First-principles data

Pd substituting for Rh (site 1 of 2) in RuRh4Pt7 in P-3m1 (6.25% Pd) was studied in TASK, where its mean density of states in a window of roughly ±0.4 eV centred on E_F equals 1.442 states/eV per atom.
Within DFT-PBEsol, monoclinic Ir4Al3Sn3 in P2/m is found to have a volume per atom of 17.4 Å³ per atom.
Within DFT (r2SCAN), a neutral nitrogen interstitial in orthorhombic ZnGa2SnN4 in Pmm2 (32-atom host supercell, chemical potentials taken from the elemental phases) is found to have a formation energy of 3.70 eV.
Within PET-OMat-S (machine-learned potential), tetragonal Zr2NbSb in P4/mmm is found to have a bulk modulus B of 115 GPa.
Within DFT (r2SCAN), a (1 0 0) slab of monoclinic Rh2Cu5 in C2/c (d_slab = 11.4 Å) is found to have a surface energy per unit area of 1.91 J m⁻².
Within DFT-PBEsol, CdPb2Sn3Te5Se in P1 is found to have a theoretical E_gap of 0.00 eV.
Within DFT (LDA), a (11-20) slab of rhombohedral Cd2Zn3S2Se3 in R3m (d_slab = 4.0 Å) is found to have an E_vac − E_VBM of 6.03 eV.
orthorhombic TlInCdGeSe4 in I222 was studied in hybrid DFT (HSE06), where its theoretical E_gap equals 0.84 eV.
An antimony-for-titanium substitution in hexagonal Ti2InN in P6_3/mmc (1/16 substitution) was studied in DFT-PBEsol, where its mean density of states in a window of roughly ±0.4 eV centred on E_F equals 0.556 states/eV per atom.
Within hybrid DFT (HSE06), monoclinic WMoO4 in C2/m is found to have a mean density of states in a window of roughly ±0.4 eV centred on E_F of 0.114 states/eV per atom.
A (11-20) slab of rhombohedral Hf2WTiC4 in R3m (d_slab = 6.3 Å) was studied in HSE12s, where its mean density of states in a window of roughly ±0.2 eV centred on E_F equals 0.269 states/eV per atom.
A calcium-for-magnesium substitution (next to 4 Ir, 4 Li and 6 Mg) in cubic Li2MgIr in P-43m (1/8 substitution) was studied in DFT (LDA) (remark: doubtful: it includes the strain energy of another functional's geometry), where its energy of substitution equals 0.36 eV.